Calculated properties

We ran transition-state theory on r2SCAN+rVV10 on the reaction Hf(NMe2)4 → Hf(NMe2)3* + NMe2* (Hf(NMe2)4 = tetrakis(dimethylamido)hafnium) at a full inhibitor layer of 1-hexene (bound by BuCHCH2 → C6H11* + ½ H2; 4.4 per nm²) on bare Ru(0001) slab (1.57 nm² cell, gas at 10 Pa) (remark: not checked against measurements; from a constrained structure, not a true saddle; with estimated vibrations) and found that its log10 of the prefactor of the reaction from the adsorbed state in s⁻¹ (250 °C) is 8.6 and its log10 of the rate constant of the reaction from the adsorbed state in s⁻¹ (250 °C) is -33.8.
We ran RPBE//r2SCAN+rVV10 on the reaction Cu(dmap)2 → C10H23CuN2O2* + H* (by C-H scission, with the H going to the surface's N; Cu(dmap)2 = bis(1-dimethylamino-2-propoxo)copper) on bare TiN(100) slab (1.78 nm² cell) (remark: r2SCAN+rVV10 missed its lab check on barriers; the adsorbed molecule has a nearly broken bond) and found that its activation barrier (from the adsorbed state) is 1.59 eV.
When MoO2Cl2 adsorbed on a full inhibitor layer of pinacolborane (bound by HBpin → BC6H12O2* + ½ H2; 2.6 per nm²) on bare Mo(110) slab (1.54 nm² cell, gas at 10 Pa) is calculated with transition-state theory on optB88-vdW//r2SCAN+rVV10 (remark: not checked against measurements; its electronic state is in doubt; the adsorbed precursor is ionized, so this holds only at about one per cell; with estimated vibrations), the log10 of the equilibrium fractional coverage by the intact molecule, ignoring reactions (400 °C) is -5.0.
When the reaction O-H* + SiMe2(nOct)(NMe2) → O-SiMe2(nOct)* + HNMe2 (SiMe2(nOct)(NMe2) = (dimethylamino)dimethyl(octyl)silane) on amorphous HfO2 surface with an OH density of 6.7 nm⁻² (2.39 nm² cell, gas at 10 Pa) is calculated with transition-state theory on ωB97M-V//r2SCAN+rVV10 (remark: r2SCAN+rVV10 missed its lab check on sticking probabilities; a lower path may exist; one patch of a glass that a learned potential made), the log10 of the reverse rate constant in s⁻¹ (250 °C) is -5.7 and the log10 of the reaction probability per collision (250 °C) is -8.4.
When the reaction [C4H9S]* + W(CO)6 → [C4H9S]W(CO)5* + CO at a full inhibitor layer of butanethiol (bound by BuSH → C4H9S* + ½ H2; 6.1 per nm²), less one molecule per cell, on bare W(110) slab (1.48 nm² cell, gas at 10 Pa) is calculated with transition-state theory on optB88-vdW//r2SCAN+rVV10 (remark: not checked against measurements; from a constrained structure, not a true saddle; the reference layer relaxed to a lower form; the top may be a constrained point on the way into the layer; with estimated vibrations), the log10 of the net rate per site in s⁻¹, ignoring competing reactions (150 °C) is -18.8, the log10 of the net rate per site in s⁻¹, ignoring competing reactions (250 °C) is -15.9 and the log10 of the net rate per site in s⁻¹, ignoring competing reactions (350 °C) is -13.9.
When the reaction Si(nPr)(OMe)3 → C6H15O3Si* + H* (by C-H scission, on the surface's metal atoms; Si(nPr)(OMe)3 = trimethoxy(propyl)silane) on bare cubic TaN(100), distorted (1.54 nm² cell) is calculated with rev-vdW-DF2//r2SCAN+rVV10 (remark: r2SCAN+rVV10 missed its lab check on barriers; a structure isn't fully relaxed; its electronic state is in doubt; the ideal slab's distortion is peculiar to this cell), the activation barrier (from the adsorbed state) is 1.24 eV and the transition-state energy (relative to the separated reactants) is -1.57 eV.
We ran transition-state theory on HSE06-D3(BJ)//r2SCAN+rVV10 on the reaction O-H* + RuCp2 → O-Ru(C5H5)* + CpH (RuCp2 = bis(cyclopentadienyl)ruthenium) on α-cristobalite SiO2(101) with 4.9 single silanols per nm² (1.63 nm² cell, gas at 10 Pa) (remark: r2SCAN+rVV10 missed its lab check on sticking probabilities) and found that its Arrhenius activation energy of the reaction from the adsorbed state (250 °C) is 2.03 eV, its log10 of the rate constant of the reaction from the adsorbed state in s⁻¹ (250 °C) is -7.0, its log10 of the reverse rate constant in s⁻¹ (250 °C) is 8.0 and its log10 of the forward rate per site in s⁻¹, ignoring the reverse reaction (250 °C) is -12.0.
We ran r2SCAN+rVV10 on tricarbonyl(2,3-dimethylbutadiene)ruthenium adsorbed on Si(100)-(2×1), with one OH and one H on each dimer, and every OH on the same side of the row (1.18 nm² cell) and found that its change in the cell's dipole moment on adsorption (positive if its positive end points outward) is 0.02 e Å, its zero-point correction to the adsorption energy is 0.03 eV and its harmonic entropy of adsorption (250 °C, 1 bar) is -195 J/(mol K).
We ran transition-state theory on rev-vdW-DF2//r2SCAN+rVV10 on the reaction Ru(EtCp)2 → Ru(EtCp)* + EtCp* (Ru(EtCp)2 = bis(ethylcyclopentadienyl)ruthenium) at a full inhibitor layer of butylsilane (bound by SiH3(nBu) → SiC4H11* + ½ H2; 6.1 per nm²), less one molecule per cell, on bare Cu(111) slab (1.48 nm² cell, gas at 10 Pa) (remark: not checked against measurements; a surface atom is drawn up, over an unknown barrier; from a constrained structure, not a true saddle; its electronic state is in doubt; the final products' energy is unknown; with estimated vibrations) and found that its log10 of the net rate per site in s⁻¹, ignoring competing reactions (150 °C) is -52.4, its log10 of the net rate per site in s⁻¹, ignoring competing reactions (250 °C) is -42.5 and its log10 of the net rate per site in s⁻¹, ignoring competing reactions (350 °C) is -35.7.
When H2 adsorbed on Ru(EtCp)(dmpd)-exposed amorphous Al2O3 (7.2 OH·nm⁻²) carrying O-Ru(EtCp)* from reaction with O-H*, with Hdmpd released (1.11 nm² cell, gas at 10 Pa) is calculated with transition-state theory on optB88-vdW//r2SCAN+rVV10 (remark: not checked against measurements; a bond of the adsorbed molecule is much longer than in the gas; one patch of a glass that a learned potential made; the slab has a lower form), the log10 of the equilibrium fractional coverage by the intact molecule, ignoring reactions (250 °C) is -10.4.
When the reaction O-H* + HfCpCl3 → O-Hf(C5H5)Cl2* + HCl (HfCpCl3 = trichloro(cyclopentadienyl)hafnium) on disordered RuO2 on Ru(0001) with an OH density of 3.8 nm⁻² (ruthenium native-oxide model) (1.57 nm² cell, gas at 10 Pa) is calculated with transition-state theory on optB88-vdW//r2SCAN+rVV10 (remark: r2SCAN+rVV10 missed its lab check on sticking probabilities; a higher saddle may lie on the way; a structure isn't fully relaxed; includes a change of the surface's moments; its electronic state is in doubt; one patch of a glass that a learned potential made; other bonds change too; with estimated vibrations), the log10 of the net rate per site in s⁻¹, ignoring competing reactions (150 °C) is -2.4, the log10 of the net rate per site in s⁻¹, ignoring competing reactions (250 °C) is 0.6, the log10 of the net rate per site in s⁻¹, ignoring competing reactions (350 °C) is 2.0 and the log10 of the net rate per site in s⁻¹, ignoring competing reactions (450 °C) is 1.6.
When the reaction Ru(EtCp)* + H2 → RuH* + EtCpH on β-Si3N4(0001) with 6.0 OH and 6.0 NH per nm², carrying the product of O-H* + Ru(EtCp)(NC4H4) → O-Ru(EtCp)* + pyrrole (1.50 nm² cell) is calculated with optB88-vdW//r2SCAN+rVV10 (remark: not checked against measurements; other bonds change too; the slab has a lower form), the reaction energy (from the separated reactants to the adsorbed products) is -0.52 eV, the reaction energy (from the separated reactants to the separated products) is 2.74 eV and the desorption energy of the gaseous product is 3.25 eV.
We ran transition-state theory on r2SCAN+rVV10 on (ethylcyclopentadienyl)(pyrrolyl)ruthenium adsorbed on bare Pt(111) slab (1.07 nm² cell) (remark: a lower, reacted state exists; its electronic state is in doubt) and found that its Arrhenius activation energy of molecular desorption (250 °C) is 2.25 eV, its log10 of the prefactor of molecular desorption in s⁻¹ (250 °C) is 18.5, its log10 of the rate constant of molecular desorption in s⁻¹ (150 °C) is -8.3, its log10 of the rate constant of molecular desorption in s⁻¹ (250 °C) is -3.2, its log10 of the rate constant of molecular desorption in s⁻¹ (350 °C) is 0.3 and its log10 of the rate constant of molecular desorption in s⁻¹ (450 °C) is 2.7.
We ran transition-state theory on r2SCAN+rVV10 on the reaction [C2H5O]* + HfCl4 → Cl* + [C2H5O]HfCl3 at a full inhibitor layer of ethanol (bound by EtOH + OH* → C2H5O* + H2O; 3.4 per nm²) on amorphous MoO3 with 4.1 OH per nm² (a model of molybdenum's native oxide) (1.46 nm² cell, gas at 10 Pa) (remark: not checked against measurements; from a constrained structure, not a true saddle; one patch of a glass that a learned potential made; with estimated vibrations) and found that its log10 of the net rate per site in s⁻¹, ignoring competing reactions (150 °C) is -2.0, its log10 of the net rate per site in s⁻¹, ignoring competing reactions (250 °C) is 1.8 and its log10 of the net rate per site in s⁻¹, ignoring competing reactions (350 °C) is 3.5.
We ran transition-state theory on r2SCAN+rVV10 on the reaction O-H* + Si(nPr)(OMe)3 → O-Si(nPr)(OMe)2* + MeOH (Si(nPr)(OMe)3 = trimethoxy(propyl)silane) on model of the native oxide film on cobalt, wurtzite CoO(0001) with bridging OH at a surface density of 5.7 nm⁻² (1.40 nm² cell, gas at 10 Pa) (remark: this method missed its lab check on sticking probabilities; a higher saddle may lie on the way; includes a rearrangement of the surface) and found that its log10 of the prefactor of the reaction from the adsorbed state in s⁻¹ (250 °C) is 13.1.